Calculated properties

| formula | space group | case | functional | remark | result |
|---|---|---|---|---|---|
| O interstitial near the SiO2–Si(001) interface | - | 2.8 Å into the Si from interface 1, bonded to 2 Si at charge 0 | HISS | one site in one model; shallow levels aren't counted | stable charge state throughout the Si band gap 0.00 e |
| one adsorbed Nb atom on an Cu(111) substrate | - | - | RPBE | the same calculation in r2SCAN+rVV10 missed its lab check on metal adatoms | adatom adsorption energy E_ads (gas-phase atom as zero, negative if bound) -2.963 eV |
| amorphous GaZnO_x (Ga/Zn = 1/1) | - | Zn atom (bonded to 4 O; 2.43 Å from the defect) at an O vacancy holding one H (charge +1; as H on metal; the missing O was bonded to 1 Ga and 3 Zn; nearest metals Zn at 1.9 Å, Zn at 1.9 Å, Ga at 2.0 Å, Zn at 2.4 Å and Zn at 3.7 Å) | r2SCAN | not checked against measurements; a learned potential made the glass; without the cell's charged background, about 0.2 eV higher per unit of positive charge; with the core hole its sign may differ | initial-state ΔBE(Zn 1s) vs. the Zn mean in the defect-free film 0.93 eV; initial-state Zn 1s core-level binding energy shift relative to the same atom in the defect-free structure 0.80 eV |
| gas-phase reaction Ru(chd)(CO)2 + cyclo[NHSiH2NHSiH2] → RuH(cyclo[NSiH2NHSiH2])(chd)(CO)2 | - | second reactant: a molecular model of a silazane ring of two Si; surface modeled: silicon nitride; chd: 1,3-cyclohexadiene | ωB97X-D3(BJ) | - | separation in the product of the hydrogen and nitrogen atoms whose bond was cleaved 2.44 Å; Mayer bond order (MBO) of the newly formed Ru–H bond in the product 0.88; Mayer bond order (MBO) of the newly formed Ru–N bond in the product 0.57 |
| monoclinic (P21/c) HfO2 with Sc on 6.25% of the cation sites and compensating vacancies on 1.56% of the O sites | - | clamped to the polar phase's (001) plane at +3% biaxial strain, in its own lowest orientation, one quasi-random Hf30Sc2O63 cell | HSE06 on r2SCAN+rVV10 geometries | not checked against measurements | shift of the highest occupied level from its position in the polar Pca2_1 film, using anion alignment 0.08 eV; ΔE_CBM vs polar Pca21 film (anion alignment) 0.21 eV |
| α-cristobalite SiO2(101) with a single-silanol density of 4.9 nm⁻² | - | reaction O-H* + GeCl4 + NMe3 → O-GeCl3* + NMe3·HCl (first ligand exchange), simulation cell of area 1.63 nm² | transition-state theory on r2SCAN+rVV10 | this method missed its lab check on barriers; the products lie above the transition state | log10(k/s⁻¹) from the adsorbed state at 100 °C 3.2; log10(k/s⁻¹) from the adsorbed state at 200 °C 5.0; log10(k/s⁻¹) from the adsorbed state at 300 °C 6.2; log10(k/s⁻¹) from the adsorbed state at 400 °C 7.0 |
| amorphous GaZnO_x (Ga/Zn = 5/1) | - | Zn atom (bonded to 4 O at 1.86 to 2.35 Å), defect-free, melt-quenched sample 7 | r2SCAN | such values missed their lab check; a learned potential made the glass | ⁶⁷Zn C_Q 44.7 MHz; asymmetry ηQ of the quadrupole coupling tensor 0.77 |
| Si(100)-(2×1), with one H on each dimer atom, then modified (added HCl: 1.7 per nm²) | - | recoil ejection of H from the surface, kick along the outward normal to the H atom, which has 1 H-Si bond to the surface and lies 0.56 Å below the highest atom, 1.18 nm² cell at 0 K, one trajectory after a recoil of 3.701 eV | r2SCAN molecular dynamics | - | instantaneous Ek of H in the surface-normal direction at 2.14 fs 2.59 eV; instantaneous Ek of H in the surface-normal direction at 4.95 fs 1.17 eV; instantaneous Ek of H in the surface-normal direction at 9.2 fs 0.50 eV; instantaneous Ek of H in the surface-normal direction at 15.3 fs 0.24 eV |
| PtF/Pt(111) | - | - | rev-vdW-DF2 | - | shortest Pt_ads–Pt_surf distance 2.56 Å; length of the Pt–F bond in the adsorbed state 1.90 Å |
| cubic yttrium oxide | - | Si_Y, charge 0, spin 1/2, on the Y site with 6 O at a mean 2.28 Å, about C1 symmetry, nucleus: O with 1 Si at 1.66 Å and 3 Y at 2.52 to 2.75 Å, 2.65 Å from the atom with the most spin | r2SCAN on HSE06 geometries | this charge is never the stable one; in a test radical the isotropic part was over 25% off the all-electron value | Fermi contact hyperfine coupling a_iso of ¹⁷O -37.6 MHz; anisotropic ¹⁷O hyperfine coupling constant b (A∥ = a + 2b) -1.99 MHz |
| IGZO | - | primary knock-on oxygen atom, layered Ga/Zn-ordered phase, axes b < a < c, first shell 2 Ga and 2 Zn, N = 182, 0 K, initial velocity along [0.54 1 0.46], 52° from the nearest neighbour bond, In atom 4.6 Å along the track at 1.1 Å impact parameter, one trajectory, recoil energy 14.3 eV | r2SCAN molecular dynamics | - | number of Ga lattice sites left unoccupied 0.00; number of In lattice sites left unoccupied 0.00; number of O lattice sites left unoccupied 1; number of Zn lattice sites left unoccupied 0.00; number of displaced atoms remaining (interstitial, off-site or antisite) 2; number of atoms relocated to another lattice site of their own species 0.00 |
| nickel | Fm-3m | freestanding 1-nm-thick (111)-oriented thin film, 5 atomic layers thick, [10-1] transport at 300 K, states projected onto atom-centered spheres | PBEsol | - | proportion of the total ballistic conductance G_bal in atomic plane 1, counting from the top 21.7 %; proportion of the total ballistic conductance G_bal in atomic plane 2, counting from the top 19.6 %; proportion of the total ballistic conductance G_bal in atomic plane 3, counting from the top 17.4 % |
| wurtzite aluminum nitride | - | v_Al-Si_Al pair, charge -1, spin 1/2, about C1 symmetry, nucleus: Al with 4 N at 1.86 to 1.89 Å, 1.88 Å from the atom with the most spin | r2SCAN on HSE06 geometries | - | ²⁷Al quadrupolar coupling constant -4.19 MHz; atomic spin population (Voronoi partitioning) 0.001 electrons |
| amorphous phase of In-Ga-Zn-O with 1:4:1 cation stoichiometry | - | Ga atom (bonded to 4 O; 3.04 Å from the defect) at interstitial H (charge +1; as a hydroxyl; nearest metals Ga at 2.4 Å, In at 2.7 Å, Ga at 3.0 Å, Zn at 3.1 Å and Ga at 3.4 Å) | r2SCAN | not checked against measurements; a learned potential made the glass; without the cell's charged background, about 0.2 eV higher per unit of positive charge; with the core hole its sign may differ | initial-state ΔBE(Ga 1s) vs. the Ga mean in the defect-free film 0.00 eV; initial-state Ga 1s core-level binding energy shift relative to the same atom in the defect-free structure 0.09 eV |
| bare Mo(110) surface | - | band of the Mo-O stretch of O bonded to Mo (one mode per cell) at the reacting site after the step MoOCl4 → MoOCl3* + Cl*, simulation cell of 1.1 nm² | r2SCAN+rVV10 | such values missed their lab check in r2SCAN+rVV10; the product may have lower forms | wave number (harmonic) 946 cm-1 |
| ordered Hf0.5Zr0.5O2 | Pc | O_i-O_i pair, polar orthorhombic phase, Hf and Zr in alternate (001) planes, charge 0, at a 3-fold site of O, C1 symmetry, local vibrational mode: the highest of 2, mainly a stretch of O-O | PBEsol at r2SCAN's lattice | its lab check passed, but had no case like this; the structure may be metastable in r2SCAN | wave number within the harmonic approximation 912 cm-1 |
| TaN(100) (cubic, clean, distorted) | - | Al atom (bonded to O and 2 C, and to N of the surface) of intact adsorbed AlMe2(OiPr), at a coverage of 0.65/nm² | r2SCAN on r2SCAN+rVV10 geometries | the thin slab distorts; the surface is metastable, as it has a lower form | Al Bader charge (ground state) 2.36 e; final-state Bader charge of Al, including the core-hole charge 2.53 e; ΔN_Bader of the adsorbate (core-hole state minus ground state, overestimates charge transfer) 0.47 |
| argutite (germanium dioxide) | - | Ge-site vanadium, charge 0, spin 1/2, about D2h symmetry, nucleus: Ge with 6 O at 1.87 to 1.92 Å, 2.89 Å from the atom with the most spin, mean of 2 alike | HSE06 | - | e²qQ/h of ⁷³Ge -19.0 MHz; asymmetry of the EFG tensor 0.89; atomic spin population (Voronoi partitioning) 0.009 electrons; l = 0 projected spin population in the atom's PAW sphere 0.007 electrons; p-orbital spin population in the atom's PAW sphere 0.004 electrons |
| monoclinic ZrO2 | P21/c | Tc on Zr's site, charge -3, spin 1, about C1 symmetry, nucleus: Zr with 7 O at 2.05 to 2.29 Å, 3.19 Å from the atom with the most spin | r2SCAN on HSE06 geometries | hardly checked against measurements for such a metal; this charge is never the stable one; the ground state is unsure; the isotropic part is numerically unsure by about 3 MHz; the isotropic part lacks core polarization; in a test radical the isotropic part was over 25% off the all-electron value | a_iso(⁹¹Zr) -5.69 MHz |
| diamond (carbon) | - | Zn_C, charge 0, spin 1, about C2v symmetry, nucleus: C with 3 C at 1.49 to 1.50 Å and 1 Zn at 1.84 Å, with the most spin, mean of 2 alike | HSE06 | - | ¹³C Fermi contact term a 35.7 MHz; dipolar ¹³C hyperfine coupling constant T (A∥ = a_iso + 2T) 25.6 MHz; atomic spin population (Voronoi partitioning) 0.420 electrons; l = 0 projected spin population in the atom's PAW sphere 0.019 electrons; p-orbital spin population in the atom's PAW sphere 0.280 electrons |
| reaction Rh(hfac)(CO)2* → Rh(CF3C(O)CC(CF3)O)(CO)2* + H* on Rh(211) precovered with 10.1 H per nm² | - | 1.78 nm² cell, hfac: hexafluoroacetylacetonate | rev-vdW-DF2 | this method missed its lab check on clean surfaces' barriers; the barrier may be far too high, as the path may not begin at the reactant's lowest pose; it binds differently on the clean surface | coverage-induced shift of the transition-state energy from its clean-surface value, both relative to the gas phase 0.89 eV |
| the reaction SiH4* → SiH3* + H* on Si-terminated IrSi(011) (axes b < a < c) precovered with 8.9 Cl per nm² | - | 1.57 nm² cell | rev-vdW-DF2 | - | Si-H bond length in the transition state (breaking bond) 1.67 Å; imaginary frequency of the transition state (magnitude, rigid slab) 128 cm-1; net atomic Bader charges summed over the adsorbate in the transition state 0.18 e; zero-point energy contribution to the forward activation barrier 0.02 eV |
| pristine (0001) facet of β-phase Si3N4 | - | surface Si atom (bonded to 3 N, and to C of the adsorbate; 0.2 Å below the adsorbate-free surface's top heavy atom) beside reacted Ta(NMe2)5 (split into C8H23N4Ta (on N and Si), H (on N) and C2H6N (on Si)), at a coverage of 0.67/nm² | PBEsol ΔSCF on r2SCAN+rVV10 geometries | its lab check passed, but had no case like this; the surface is metastable, as it has a lower form; other products may be lower | Si 2p3/2 core-level binding energy (CLBE, from the surface's pre-adsorption vacuum level, aligned to one measured peak) 106.20 eV; ΔEB(Si 2p3/2) relative to the substrate line -0.53 eV |
| gaseous ZrOF | - | name: fluorooxozirconium | binary-encounter-Bethe (BEB) theory on G0W0 levels//ωB97X-D3(BJ) | not checked against measurements | total ionization cross section at an incident electron energy of 50 eV 7.31 Å²; total ionization cross section at an incident electron energy of 70 eV 7.84 Å²; total ionization cross section at an incident electron energy of 100 eV 7.83 Å²; total ionization cross section at an incident electron energy of 200 eV 6.55 Å²; total ionization cross section at an incident electron energy of 500 eV 4.05 Å²; total ionization cross section at an incident electron energy of 1000 eV 2.51 Å² |